compound & symmetry & case & theory & remark & result & measured \\
\hline
Re₂AlGaSi₂ & P4mm, no. 99 & (1,1) superlattice & LDA & doubtful: the gap is so narrow that the bands may be inverted & hole mass (harmonic mean over directions) 0.242 m_e & - \\
Mg₂Zn₂SSe₃ & Fmm2, no. 42 & (1,1) superlattice & GLLB-SC & - & hole mass (harmonic mean over directions) 0.474 m_e & - \\
AlGaS2Te & Imm2 & 1 + 1 superlattice & r2SCAN+rVV10 & doubtful & hole mass (harmonic mean over directions) 1.634 m_e & - \\
TiPt₂Se₃S₃ & R3, no. 146 & (1,1) superlattice & r2SCAN+D3(BJ) & - & hole mass (harmonic mean over directions) 1.299 m_e & - \\
MgZnC & P3m1, no. 156 & (3,3) superlattice & PBEsol & - & hole mass (harmonic mean over directions) 0.127 m_e; shear modulus (Hill average) 79.22 GPa; Young's modulus (Hill average) 193.6 GPa; Poisson's ratio (Hill average) 0.222; longitudinal speed of sound in a polycrystal 6.927 km/s; transverse speed of sound in a polycrystal 4.143 km/s & - \\
MgAl2Se2S2 & C2 & 1 + 1 superlattice & PBEsol & - & hole mass (harmonic mean over directions) 1.164 m_e; shear modulus (Hill average) 20.13 GPa; Young's modulus (Hill average) 51.41 GPa; highest zone-centre vibration of the computed cell 432.6 cm⁻¹; Poisson's ratio (Hill average) 0.277; longitudinal speed of sound in a polycrystal 4.621 km/s & - \\
Li₃AgH₄Se₂S₂ & P1, no. 1 & (1,1) superlattice & HSE06 & - & hole mass (harmonic mean over directions) 0.841 m_e & - \\
MgZnSbN₃ & Cm, no. 8 & (2,2) superlattice & PBEsol & - & hole mass (harmonic mean over directions) 0.368 m_e & - \\
scheelite-type BaWO₄ & I4₁/a, no. 88 & - & PBEsol & doubtful & hole mass (harmonic mean over directions) 2.901 m_e & - \\
ordered Mg₀.₇₅Zn₀.₂₅Se & P-43m, no. 215 & - & vdW-DF2 & - & hole mass (harmonic mean over directions) 0.411 m_e; shear modulus (Hill average) 19.05 GPa; Young's modulus (Hill average) 49.89 GPa; elastic constant C11 58.88 GPa; elastic constant C12 35.88 GPa; elastic constant C44 26.73 GPa & - \\
CaMgSbH & P-6m2, no. 187 & - & PBEsol & - & hole mass (harmonic mean over directions) 0.275 m_e; shear modulus (Hill average) 19.84 GPa; Young's modulus (Hill average) 52.33 GPa; highest zone-centre vibration of the computed cell 779.7 cm⁻¹; Poisson's ratio (Hill average) 0.319; longitudinal speed of sound in a polycrystal 4.393 km/s & - \\
Ba₂AlGaSn₂H₂ & P3m1, no. 156 & (1,1) superlattice & r2SCAN & doubtful: two programs disagree under PBEsol & hole mass (harmonic mean over directions) 0.125 m_e & - \\
CsBaSb & P6₃/mmc, no. 194 & - & TPSS & - & hole mass (harmonic mean over directions) 0.159 m_e & - \\
alpha-GaN & - & - & AK13 & - & hole mass (harmonic mean over directions) 0.514 m_e & hole mass 0.8 m_e (wurtzite) \\
Zn2SnGeAs4 & Pc & 2 + 2 superlattice & r2SCAN & doubtful: the gap is so narrow that the bands may be inverted & hole mass (harmonic mean over directions) 0.069 m_e & - \\
SnSeS & P3m1, no. 156 & (2,2) superlattice & HSE06+D3 & - & hole mass (harmonic mean over directions) 1.337 m_e & - \\
SnPbSb₂O₄Cl₂ & Amm2, no. 38 & - & PBEsol & - & hole mass (harmonic mean over directions) 1.039 m_e & - \\
ZrSnSi2O8 & I-4 & 1 + 1 superlattice & PBEsol & doubtful & hole mass (harmonic mean over directions) 1.524 m_e & - \\
MgSnPAs & Cc, no. 9 & - & MS-B86bl & - & hole mass (harmonic mean over directions) 0.252 m_e & - \\
Cd₄MgHgSe₄Te₂ & Pmm2, no. 25 & (1,1) superlattice & HSE06 & - & hole mass (harmonic mean over directions) 0.315 m_e & - \\
Mg₂Cd₂SSe₃ & Cm, no. 8 & - & r2SCAN & - & hole mass (harmonic mean over directions) 0.437 m_e & - \\
Ca₂SiGeO₆ & Fm-3m, no. 225 & (1,1) superlattice & r2SCAN & doubtful & hole mass (harmonic mean over directions) 0.912 m_e & - \\
RbCsKCu3P2 & R3m & 1 + 1 superlattice & HSE06 & - & hole mass (harmonic mean over directions) 1.068 m_e & - \\
SnPbO₂ & Pm, no. 6 & (3,3) superlattice & LDA & - & hole mass (harmonic mean over directions) 1.317 m_e & - \\